Simulation summary

When the reaction O-Zr(NEtMe)3* + N2H4 → O-Zr(NEtMe)2(NHNH2)* + HNEtMe (co-reactant's ligand exchange; following O-H* + Zr(NEtMe)4 → O-Zr(NEtMe)3* + HNEtMe; the grafted Zr is bonded to one O and one OH of the surface) on α-cristobalite SiO₂(101) with a single-silanol density of 4.9 nm⁻² (simulation cell of area 1.63 nm²) is calculated with transition-state theory on r2SCAN+rVV10 (remark: this method missed its lab check on barriers; a barrierless path may exist; a higher saddle may lie on the way; a lower path may exist), the base-10 log of the elementary-step rate constant, in s⁻¹, from the adsorbed initial state at 100 °C is 4.0, the base-10 log of the elementary-step rate constant, in s⁻¹, from the adsorbed initial state at 200 °C is 5.7, the base-10 log of the elementary-step rate constant, in s⁻¹, from the adsorbed initial state at 300 °C is 6.9 and the base-10 log of the elementary-step rate constant, in s⁻¹, from the adsorbed initial state at 400 °C is 7.7. When the reaction AlCl3 → AlCl2* + Cl* (dissociative adsorption) on Si(100)-p(2×2) buckled-dimer surface, adsorbate-free (simulation cell of area 1.18 nm²) is calculated with transition-state theory on HSE06-D3(BJ)//r2SCAN+rVV10 (remark: r2SCAN+rVV10 missed its lab check on barriers; a lower path may exist; the saddle may be that of another motion), the base-10 log of the elementary-step rate constant, in s⁻¹, from the adsorbed initial state at 100 °C is 5.8, the base-10 log of the elementary-step rate constant, in s⁻¹, from the adsorbed initial state at 200 °C is 7.3, the base-10 log of the elementary-step rate constant, in s⁻¹, from the adsorbed initial state at 300 °C is 8.2 and the base-10 log of the elementary-step rate constant, in s⁻¹, from the adsorbed initial state at 400 °C is 8.9. We ran transition-state theory on HSE06-D3(BJ)//r2SCAN+rVV10 on the reaction Sb(CH3)3(g) → Sb(CH3)2* + CH3* (dissociative adsorption; the two halves go to facing atoms of two dimer rows) at whichever two nearby dimer atoms give the lowest path (bare Ge and bare Ge) on clean Ge(001)-2×1 (2.56 nm² cell) (remark: r2SCAN+rVV10 missed its lab check on barriers) and found that its log10[k(300 °C)/s⁻¹], starting from the adsorbed state is 2.0, its log10[k(400 °C)/s⁻¹], starting from the adsorbed state is 3.5 and its log10[k(500 °C)/s⁻¹], starting from the adsorbed state is 4.6. We ran transition-state theory on r2SCAN+rVV10 on the etch step (*N)2(*NH)Si(NH2) + HF(g) + H2O(g) → (*N)2SiF(NH2)···*NH2 + H2O(g) (HF adding across the Si-N back bond (to *NH), with H2O as the proton's relay) on β-Si₃N₄ (0001) slab with 6.0 surface NH₂ and 6.0 surface NH per square nanometer (cell area 1.50 nm²) (remark: this method missed its lab check on barriers; a lower path may exist; the products lie above the transition state) and found that its log10 of the kinetic constant in s⁻¹ for the adsorbed molecule passing over the barrier at 25 °C is -11.0, its log10 of the kinetic constant in s⁻¹ for the adsorbed molecule passing over the barrier at 250 °C is -1.0 and its log10 of the kinetic constant in s⁻¹ for the adsorbed molecule passing over the barrier at 600 °C is 4.2.